DFT results

r²SCAN+U gives zinc-blende CoO (F-43m, #216) a VB1–VB2 splitting in the spin channel of the VBM of 0.00 eV.

r²SCAN+U predicts that MgNi2O4 (P-1) has a VB1–VB2 splitting in the spin channel of the VBM of 0.06 eV.

r²SCAN+rVV10 predicts that WOTe7Cl5 (Pcca) has a VB1–VB2 splitting in the spin channel of the VBM of 0.00 eV.

r²SCAN+rVV10 predicts that Cs2AuBr4 (P4/mmm, #123) has a VB1–VB2 splitting in the spin channel of the VBM of 1.40 eV.

r2SCAN predicts that Ca4Cu5O10 (Cmme) has a VB1–VB2 splitting in the spin channel of the VBM of 0.00 eV.

r2SCAN predicts that CuCd2(PO4)2 (P-1, #2) has a VB1–VB2 splitting in the spin channel of the VBM of 0.48 eV.

r²SCAN+U+rVV10 predicts that RbCuMnBr6 (C2, #5) has a VB1–VB2 splitting in the spin channel of the VBM of 0.00 eV.

r2SCAN predicts that ordered LiVSe1.5S0.5 (P3m1, #156) has a VB1–VB2 splitting in the spin channel of the VBM of 0.10 eV.

r2SCAN predicts that K2PuSi2O6 (R-3m, #166) has a VB1–VB2 splitting in the spin channel of the VBM of 0.36 eV.

r²SCAN+U predicts that spherocobaltite (CoCO3) has a VB1–VB2 splitting in the spin channel of the VBM of 0.22 eV.

r2SCAN gives Y2BiNpO8 (Cmmm, #65) a VB1–VB2 splitting in the spin channel of the VBM of 0.14 eV.

r2SCAN predicts that Ag2CoTi2S6 (C2/m) has a VB1–VB2 splitting in the spin channel of the VBM of 0.26 eV.

r²SCAN+U gives In2AlMoO6 (R3) a VB1–VB2 splitting in the spin channel of the VBM of 0.07 eV.

r²SCAN+rVV10 gives RbAuNpSe3 (Cmcm, #63) a VB1–VB2 splitting in the spin channel of the VBM of 0.00 eV.

r²SCAN+rVV10 predicts that RbGdCdSe3 (Cmcm, #63) has a VB1–VB2 splitting in the spin channel of the VBM of 0.00 eV.

r²SCAN+U gives Mn3CrSn2(PO4)6 (P1, #1) a VB1–VB2 splitting in the spin channel of the VBM of 0.05 eV.